Simulation summary

r2SCAN+rVV10 predicts that PbRuTeO6 [P-31c] has a shear modulus μ of 46 GPa and an elastic modulus (E) of 121 GPa.
r2SCAN gives Co8Sn [R-3] a shear modulus μ of 74 GPa and an elastic modulus (E) of 194 GPa.
r2SCAN+U+rVV10 predicts that ordered CuGe0.25Si0.75O3 [Pmm2] has a shear modulus μ of 31 GPa and an elastic modulus (E) of 80 GPa.
r2SCAN gives ZrMoN2 [P63/mmc] a shear modulus μ of 126 GPa and an elastic modulus (E) of 330 GPa.
r2SCAN predicts that ordered HfNbMn3Ga0.5Al0.5 [P-3m1] has a shear modulus μ of 91 GPa and an elastic modulus (E) of 209 GPa.
r2SCAN predicts that the magnesium vanadium oxide MgVO2 [Fd-3m] has a shear modulus μ of 116 GPa and an elastic modulus (E) of 286 GPa.
r2SCAN gives intermetallic WFe [Cmmm] a shear modulus μ of 110 GPa and an elastic modulus (E) of 285 GPa.
r2SCAN predicts that cubic Rb2KScF6 has a shear modulus μ of 16.3 GPa and an elastic modulus (E) of 42.9 GPa.
r2SCAN gives intermetallic Ti4Ta7Mn [P4/mmm] a shear modulus μ of 47 GPa and an elastic modulus (E) of 127 GPa.
r2SCAN predicts that ordered Mg0.5Zn0.5Mn [Fm-3m] has a shear modulus μ of 40 GPa and an elastic modulus (E) of 102 GPa.
r2SCAN predicts that MgB2C6 [P2_1/c] has a shear modulus μ of 104 GPa and an elastic modulus (E) of 255 GPa.
r2SCAN+U predicts that the indium tungsten oxide In3WO6 [P-1] has a shear modulus μ of 60 GPa and an elastic modulus (E) of 161 GPa.
r2SCAN predicts that the manganese bismuth arsenide Mn4BiAs2 [P6_3/mmc] has a shear modulus μ of 25 GPa and an elastic modulus (E) of 66 GPa.
r2SCAN predicts that LuFeC [P42/mmc] has a shear modulus μ of 68 GPa and an elastic modulus (E) of 172 GPa.
r2SCAN gives the calcium cobalt carbide CaCo3C [Pm-3m] a shear modulus μ of 66 GPa and an elastic modulus (E) of 169 GPa.
r2SCAN gives orthorhombic FeGaO3 [Pna21] a shear modulus μ of 76 GPa and an elastic modulus (E) of 201 GPa.
r2SCAN gives ordered Ba0.5Sr0.5AuAs [Pnnm] a shear modulus μ of 34 GPa and an elastic modulus (E) of 87 GPa.
r2SCAN+rVV10 gives the potassium vanadium oxide KV3O8 [P2_1/m] a shear modulus μ of 28 GPa and an elastic modulus (E) of 72 GPa.
r2SCAN predicts that intermetallic Co3PdCu4Be2 [P4/mmm] has a shear modulus μ of 77 GPa and an elastic modulus (E) of 202 GPa.
r2SCAN predicts that SrGa2As2O7 [R32] has a shear modulus μ of 22 GPa and an elastic modulus (E) of 59 GPa.
r2SCAN predicts that Fe2ZrO4 [I-4] has a shear modulus μ of 57 GPa and an elastic modulus (E) of 156 GPa.
r2SCAN predicts that intermetallic V4MnFe2 [Cmmm] has a shear modulus μ of 87 GPa and an elastic modulus (E) of 197 GPa.
r2SCAN predicts that the strontium manganese ruthenium oxide SrMnRuO5 [C2] has a shear modulus μ of 35 GPa and an elastic modulus (E) of 91 GPa.
r2SCAN+U predicts that RhMo3O12 [P1] has a shear modulus μ of 41 GPa and an elastic modulus (E) of 88 GPa.
r2SCAN predicts that the yttrium rhodium platinum germanide Y4RhPt6Ge6 [Im-3m] has a shear modulus μ of 64 GPa and an elastic modulus (E) of 168 GPa.
r2SCAN gives intermetallic TmFePd6 [P4/mmm] a shear modulus μ of 55 GPa and an elastic modulus (E) of 148 GPa.
r2SCAN gives Zr5BN4 [I4/m] a shear modulus μ of 164 GPa and an elastic modulus (E) of 401 GPa.
r2SCAN predicts that intermetallic Ni2Pd4Cu3 [I4/mmm] has a shear modulus μ of 51 GPa and an elastic modulus (E) of 139 GPa.
r2SCAN gives the magnesium nickel oxide MgNiO3 [R-3] a shear modulus μ of 102 GPa and an elastic modulus (E) of 258 GPa.
r2SCAN predicts that the cadmium titanium sulfide CdTi2S4 [Fd-3m] has a shear modulus μ of 26 GPa and an elastic modulus (E) of 72 GPa.
r2SCAN predicts that GeBr2 [Fd-3m] has a shear modulus μ of 9 GPa and an elastic modulus (E) of 23 GPa.
r2SCAN+rVV10 predicts that rhombohedral BaCN2 has a shear modulus μ of 8 GPa and an elastic modulus (E) of 24 GPa.